Calculated properties

With r2SCAN on r2SCAN+rVV10 geometries, we obtain for a C atom (in C7H9MgO3; bonded to H and 2 C; C-C 1.37 to 1.44 Å) of the adsorbed product of the step O-Mg(EtCp)* + O3 → O-Mg(EtCpO3)* (earlier: Mg(EtCp)2 binds at O-H and loses EtCp as EtCpH) on α-cristobalite SiO2(101) with 4.9 single silanols per nm² (coverage 0.61 per nm²) (remark: the product may have lower forms) a Bader effective charge of carbon in the ground state of -0.18 e, a Q$_{Bader}$ of C (final state, incl. core-hole charge) of -1.19 e and a Bader electron gain ΔN of the adsorbate in response to core ionization (overestimates the transferred charge) of 0.11. Calculations on one impact of a neutral 75 eV Ar atom on pristine Ru(0001) (impinging along the normal, 0.1 Å off the middle of the widest gap between top atoms, lateral distances 1.46 Å and 1.58 Å to two Ru atoms at the top, 0 K slab) with r2SCAN molecular dynamics (remark: one trajectory, not a mean) yield a KE of reflected Ar of 8.80 eV, an energy ratio E$_{1}$/E$_{0}$ of the scattered Ar projectile of 11.7 %, an exit angle of the scattered Ar from the surface normal of 5 deg and a scattering angle of reflected Ar relative to the incident direction of 175 deg. Calculations on the Cu$_\text{i}$–N$_\text{O}$ center in α-Al$_{2}$O$_{3}$ (R-3c, #167) (charge +2, spin 1, about C1 symmetry, nucleus: Al with 5 O at 1.83 to 1.99 Å and 1 N at 2.03 Å, 3.65 Å from the atom with the most spin) with r2SCAN on HSE06 geometries (remark: the isotropic part lacks core polarization) yield an isotropic ²⁷Al HFCC of 5.67 MHz and an axial part b of the aluminum-27 hyperfine interaction (A∥ = A$_{iso}$ + 2b) of 1.49 MHz. With DD-r2SCAN, we obtain for the P$_\text{Si}$–Mg$_\text{Si}$ center in 4H-SiC (ground-state structure at each charge state q) (remark: not checked against measurements) a relaxation volume in charge state 0 of 4.8 Å^3, a slope of the defect formation energy versus biaxial strain in the (001) plane (tensile positive) for charge state 0 of -128 meV/%, a lowest slope of formation energy vs. tensile strain among defect orientations, uniaxial stress along [100], charge 0 of -97 meV/% and a maximum ∂E$_{form}$/∂ε over orientations, uniaxial tension along [100] with lateral relaxation, charge state 0 of -22 meV/%. With r2SCAN+rVV10, we obtain for the band of the antisymmetric Si-C stretch of CH3 bonded to Si (mixed with the rock of CH3 bonded to Si; 2 modes per cell) at the reacting site after the step N-H* + SiMe3(NMe2) → N-SiMe3* + HNMe2 on aminated monoclinic HfO$_{2}$(001) with 3.8 bridging NH$_{2}$ and 3.8 bridging OH per nm² (supercell cross-section 1.1 nm²) (remark: the product may have lower forms) an avg. bond length (stretching bonds) of 1.871 Å, a Cartesian interatomic force constant along the bond of 14.5 eV/Å² and a relative contribution of the named vibration to the band of 62 %. With r2SCAN, we obtain for the recoil ejection of SiH from the surface of initially clean Si(100)-p(2×2) (asymmetric dimers) with 6.8 H/nm² added (SiH recoiling as a unit along the outward normal, bound to the surface by 3 Si–Si bonds, its Si initially 1.40 Å below the uppermost atom, 1.18 nm² supercell at 0 K) (remark: Bader's method divides the host's own bonds unreliably) a net Bader charge of the kicked silicon atom prior to recoil of 0.60 e and an average net atomic charge (Bader) per Si atom bonded to it before the recoil is applied of 0.22 e. With r2SCAN, we obtain for an O atom (bonded to 1 In and 2 Ga; 3.57 Å from the defect) at interstitial H (charge -1; as a hydroxyl; nearest metals In at 2.4 Å, Ga at 2.4 Å, Ga at 2.5 Å, Ga at 2.8 Å and Ga at 3.1 Å) in amorphous oxide of In and Ga in the atomic ratio 1:1 (remark: not checked against measurements; a learned potential made the glass; it may ionize in a larger cell; metals trap two of the electrons, and in HSE06 such forms are almost never as stable as charge +1; without the cell's charged background, about 0.2 eV higher per unit of positive charge; with the core hole its sign may differ) an initial-state O 1s core-level shift (CLS) from the mean O binding energy in the defect-free film of 0.07 eV and an initial-state O 1s core-level binding energy shift relative to the same atom in the defect-free structure of -0.42 eV. Calculations on (CH₃)₂NNH₂* → CH₃N(CH₂)NH₂* + H* on Mo(110) already carrying 2.9 × 10¹⁴ (CH₃)₃CN/cm² (surface cell area 1.75 nm²) with RPBE//rev-vdW-DF2 (remark: the reactant is unbound in this method, so this means little) yield an energy barrier for the surface reaction from the adsorbed initial state of 0.97 eV. Calculations on an O atom (bonded to 1 In and 3 Zn; to 1 In and 2 Zn without the defect; 2.84 Å from the defect) at an O vacancy holding two H (charge 0; as two H on metals; the missing O was bonded to 2 In and 1 Zn; nearest metals Zn at 1.8 Å, In at 1.9 Å, In at 2.4 Å, In at 3.1 Å and Zn at 3.6 Å) in amorphous oxide of In and Zn in the atomic ratio 1:2 with LAK on r2SCAN geometries (remark: such values missed their lab check; a learned potential made the glass) yield a ¹⁷O C_Q of 3.30 MHz. Calculations on Y- and Mo-codoped o-HfO$_{2}$ (Pca2₁), Y at 6.25% and Mo at 3.12% of the cation sublattice (unstressed, disorder represented by a single Hf$_{29}$Y$_{2}$MoO$_{64}$ quasirandom cell) with r2SCAN yield an average clamped static dielectric constant of 23.2, a static dielectric tensor component ε$_{11}$ at fixed strain, with 1 along the long axis a of 20.0, a low-frequency dielectric constant along [010], clamped cell of 25.6 and a static dielectric constant along the polar c axis at fixed strain of 24.0. With r2SCAN+rVV10, we obtain for a 3-atom Mg cluster on β-Si3N4(10-10) with 4.5 NH2 and 4.5 NH per nm² (lowest form found, unreacted with the surface) (remark: this method missed its lab check; the flat form isn't level) a binding energy per atom relative to isolated adatoms (positive = bound) of 0.38 eV, a detachment energy of one atom to an isolated adatom of 0.86 eV, an E$_{f}$/atom, referenced to the bulk metal of 1.08 eV and a binding energy per atom relative to free atoms (positive = bound) of 0.74 eV. With r2SCAN+rVV10, we obtain for the etch step (*Ge)2Ge(OH)2 + H2O(g) → (*Ge)Ge(OH)3 + *GeH (H2O breaking the Ge-Ge back bond; once the site has reacted with 1 H2O) on Ge(100)-(2×1), with one H on each dimer atom (1.28 nm² cell) (remark: this method missed its lab check on barriers) an activation energy E$_{a}$ with respect to the adsorbed reactant state of 1.58 eV, a transition state energy E$_{TS}$ referenced to the free reactants of 1.07 eV and a ΔE‡_rev of 0.90 eV. Calculations on the splitting of adsorbed CHCHCCHCH into adsorbed CHCHCCHC and one hydrogen adatom on the silicon-terminated (210) face of HfSi (axis lengths b < c < a) with harmonic transition-state theory on RPBE//rev-vdW-DF2 yield a 200 °C forward rate constant, log10(k/s⁻¹) of 3.1, a 300 °C forward rate constant, log10(k/s⁻¹) of 4.8, a 400 °C forward rate constant, log10(k/s⁻¹) of 6.0 and a log10 of the backward rate constant in site⁻¹ s⁻¹ at 300 °C and unit coverages of 5.8. With HSE06 ΔSCF on r2SCAN+rVV10 geometries, we obtain for a surface Ga atom (bonded to 3 O, and to Cl of the adsorbate; 0.1 Å below the adsorbate-free surface's top heavy atom; one of 2 alike) beside the adsorbed product of the step TiCl4 → TiCl3* + Cl* on pristine (010) facet of β-phase Ga$_{2}$O$_{3}$ (adsorbed at a surface density of 0.73 × 10¹⁴ per cm²) (remark: its lab check passed, but had no case like this; the surface is metastable, as it has a lower form; its calibration, in a metal, may not carry over; the product may have lower forms) a binding energy E$_{b}$ of the gallium 2p3/2 level with respect to the vacuum level of the surface without adsorbates (calibrated to one measured line) of 1123.86 eV. Calculations on the reaction Co2(CO)8(g) + SiH2I2(g) → Co2Si(s) + 8 CO(g) + 2 HI(g) with RPBE//rev-vdW-DF2 (remark: this method missed its lab check, putting depositions too far uphill) yield a reaction energy (electronic) of 5.34 eV, a reaction free energy ΔG(T = 200 °C, p$_{i}$ = 1 bar for each gas) of -0.57 eV, a reaction free energy ΔG(T = 300 °C, p$_{i}$ = 1 bar for each gas) of -1.69 eV and a reaction free energy ΔG(T = 400 °C, p$_{i}$ = 1 bar for each gas) of -2.79 eV. With BEEF-vdW + harmonic transition-state theory on rescaled rev-vdW-DF2 geometries and vibrations, we obtain for B diffusion into the Rh(110) surface (B at 1.6 at./nm², from its strongest binding site on the surface to its strongest within 2.15 Å below it) (remark: not checked against measurements) a log10 k (k in s⁻¹) at 200 °C of 6.9, a log10 k (k in s⁻¹) at 300 °C of 8.0 and a log10 k (k in s⁻¹) at 400 °C of 8.7. With rev-vdW-DF2, we obtain for the band of the O-H stretch of weakly hydrogen-bonded OH bonded to two Ir (one mode per cell) at the reacting site after the step H2O → OH* + H* (H2O dissociates at a bond to H) on bare Ir(111) (1.0 nm² cell) (remark: not checked against measurements; the product may have lower forms) an IR intensity per cell with the field normal to the surface of 4.9 km/mol. With PBEsol on rescaled r2SCAN geometries, we obtain for a substrate-free layer, 2.34 nm thick, parallel to the (001) plane of tetragonal TaAs (I4$_{1}$md, #109) (16 atomic layers thick, inequivalent surfaces, Ta termination on top, in-plane current along the less conductive <100> direction at 300 K) (remark: not checked against measurements; a lower magnetic state may have been missed; the relaxation wasn't fully converged) a ballistic conductance normalised to width of 8.00 G₀/nm, a ballistic Landauer conductance per cross-sectional area G/A of 0.266 ×10¹⁵ S/m², a ballistic conductance per unit area relative to bulk of 6.56, a σ/σ$_{bulk}$ (same constant τ) of 4.56 and a G↑/(G↑ + G↓) in the ballistic limit (↑ = majority spin) of 54 %. With PBEsol, we obtain for interstitial F at the coincidence interface of RuAl(110) with O-terminated α-quartz SiO2(0001) (one solute atom per 1.26 nm², matched at 10:6 surface cells, rotated by 0°, SiO2 strained by 1.1% and -1%) (remark: not checked against measurements; an idealized interface, with no sites tried inside the SiO2; the partner has distorted; the interface was relaxed in a higher electronic state) a ground-state-site segregation energy from an interstitial site in bulk RuAl (negative if energetically favourable) of -5.09 eV. Calculations on the dissociation of SiH$_{4}$* into SiH$_{3}$* and H* on the Si-terminated C54 TiSi$_{2}$(111) surface precovered with 15.4 F atoms/nm² (cell cross-section 1.36 nm^2) with harmonic transition-state theory on optB88-vdW//rev-vdW-DF2 (remark: the same calculation in rev-vdW-DF2 missed its lab check on clean surfaces' barriers; the surface itself rearranges; the layer rearranges into a lower form than its reference; the layer has a lower arrangement that the search missed; counts from the reactant's rearranged layer; may include a further rebuilding of the surface; the barrier may be too low, as DFT didn't follow the whole path) yield a 200 °C forward rate constant, log10(k/s⁻¹) of -4.0, a 300 °C forward rate constant, log10(k/s⁻¹) of -1.4 and a 400 °C forward rate constant, log10(k/s⁻¹) of 0.5. With r2SCAN, we obtain for Hf at the coincidence interface of Mo(110) with Ta-terminated WC-type TaN(0001) (one solute atom per 1.05 nm², matched at 15:14 surface cells, rotated by 0.4°, TaN strained by 1.4% and -0.7%) (remark: this method missed its lab check; an idealized interface, with no sites tried inside the TaN; the host has moments that may be an artifact) a ΔW$_{sep}$ per solute atom (Rice-Wang), solute on the TaN fracture surface, negative for embrittlement of 0.47 eV and an areal change in work of separation caused by the solute (negative if embrittling), solute on the TaN fracture surface of 0.07 J m-2. With r2SCAN, we obtain for C diffusion along the Σ27 (115)[1-10] symmetric tilt grain boundary in fcc Cu (remark: this method missed its lab check) a relative energy of substitutional C, referenced to the most stable C state there of 0.77 eV and an excess energy of C on an interstitial site over the most favorable C configuration there of 0.00 eV. With ωB97M-V//ωB97X-D3(BJ), we obtain for the gas-phase dissociation BMe2(tBu) → BMe(tBu) + CH3 (remark: not checked against measurements) a 0 K bond dissociation energy of 4.49 eV. Calculations on gaseous Ge(allyl)2 (name: bis(allyl)germanium) with G0W0@ωB97X-D3(BJ)//ωB97X-D3(BJ) yield an electron binding energy of occupied level 7, numbered downward from the highest with degenerate levels taken together of 13.5 eV, an electron binding energy of occupied level 8, numbered downward from the highest with degenerate levels taken together of 14.5 eV, an electron binding energy of occupied level 9, numbered downward from the highest with degenerate levels taken together of 14.9 eV, an electron binding energy of occupied level 10, numbered downward from the highest with degenerate levels taken together of 15.5 eV, an electron binding energy of occupied level 11, numbered downward from the highest with degenerate levels taken together of 15.7 eV and an electron binding energy of occupied level 12, numbered downward from the highest with degenerate levels taken together of 16.7 eV. With r2SCAN, we obtain for a Zn atom (bonded to 4 O; 3.54 Å from the defect) at an O vacancy with one H 3.8 Å away (charge -1; as H on metal; the missing O was bonded to 1 Ga and 2 Zn; the metals nearest to the vacant site are In at 1.6 Å, In at 1.8 Å, Zn at 1.9 Å, Zn at 3.5 Å and In at 3.6 Å) in amorphous multicomponent oxide with In, Ga and Zn cations in a mole ratio of 5:1:3 (remark: such values missed their lab check; a learned potential made the glass; it may ionize in a larger cell; metals trap two of the electrons, and in HSE06 such forms are almost never as stable as charge +1) a ⁶⁷Zn NQCC (C_Q) of 27.9 MHz and a quadrupolar asymmetry parameter η$_{Q}$ of 0.69. Calculations on the V$_\text{Ga}$–In$_\text{Ga}$ center in wurtzite GaN (P6$_{3}$mc, #186) (charge -1, spin 1, about Cs symmetry, nucleus: Ga with 4 N at 1.92 to 1.96 Å, 1.92 Å from the atom with the most spin, mean of 2 alike) with HSE06 (remark: the isotropic part lacks core polarization) yield a principal value of A(⁶⁹Ga) closest to zero of -50.2 MHz, an intermediate-magnitude principal value of the ⁶⁹Ga hyperfine tensor of -51.4 MHz and a ⁶⁹Ga principal hyperfine coupling constant (largest in magnitude) of -51.6 MHz. Calculations on an ordered monolayer of the phosphonic acid C12H24F3O3P (R-PO(OH)2 → RPO3H* + H*, R = 12,12,12-trifluorododecyl, H* on a surface anion) on pristine (110) surface of rutile SnO$_{2}$ with rev-vdW-DF2 (remark: not checked against measurements; sensitive to the slab's thickness; a small difference, which magnifies errors; at one density or more, not every molecule is bonded to the surface; at one density or more, a proton has passed between the heads, so the equation gives their average form) yield an energy change per molecule added on taking the packing density from 3.11 to 4.66 per nm² (negative if energy is released) of -1.9 eV. With RPBE//r2SCAN+rVV10, we obtain for the reaction In* + 3 F* + 2 PEt3(g) → In vacancy + InF3(PEt3)2(g) at a top In atom (originally bonded to 3 O and 3 F) on fluorinated (111) surface of cubic bixbyite In$_{2}$O$_{3}$, 3.4 F atoms/nm² (1.78 nm^2 surface supercell) (remark: not checked against measurements) a ΔE$_{rxn}$ per atom removed (overall reaction) of 1.95 eV. With r2SCAN ΔSCF on r2SCAN+rVV10 geometries, we obtain for an Al atom (in C2H6Al; bonded to 2 C, and to 2 O of the surface) of the adsorbed product of the step AlMe3 → AlMe2* + Me* on bare TiO$_{2}$ rutile (110) surface (adsorbed at a surface density of 0.87 × 10¹⁴ per cm²) (remark: not checked against measurements; the product may have lower forms) an Al 2p3/2 binding energy shift relative to Al bonded to 3 C in gas-phase trimethylaluminum of -0.84 eV, an initial state contribution to the Al 2p3/2 XPS shift relative to Al bonded to 3 C in trimethylaluminium vapour of 0.68 eV and a ΔE$_{FS}$, final-state Al 2p3/2 shift relative to Al with 3 C neighbours in free trimethylaluminium of -1.52 eV. Calculations on the V$_\text{Si}$–Sb$_\text{Si}$ center in zinc-blende SiGe (F-43m, #216) (ordered alloy, total magnetic moment 0 μB for q = +1 and 1 μB for q = 0) with DD-r2SCAN (remark: the same atoms are lower as another defect; the spin is unsure) yield a ΔQ (+1/0) of 2.24 amu^½ Å and a peak atomic displacement for the +1/0 charge-state pair of 0.11 Å. With r2SCAN+rVV10, we obtain for a C atom (bonded to 3 H and C) of intact adsorbed MeCHO on amorphous Si$_{2}$N$_{2}$O with surface densities of 1.7 NH$_{2}$, 3.4 OH and 3.4 NH per nm² (adsorbed at a surface density of 0.85 × 10¹⁴ per cm²) (remark: one small patch, and a learned potential made the glass; the surface is metastable, as it has a lower form; at best metastable, as a reacted form is lower) a bond length d(C-H) of 1.09 Å, a C-C bond distance of 1.51 Å and a z − z(top heavy atom of the adsorbate-free surface) of 0.9 Å. Calculations on w-GaN with 2.08% P on the anion sublattice (relaxed lattice, Ga$_{48}$PN$_{47}$ simulation cell) with HSE06 (remark: not checked against measurements) yield a c-axis longitudinal acoustic velocity with piezoelectric stiffening of 8.12 km s⁻¹.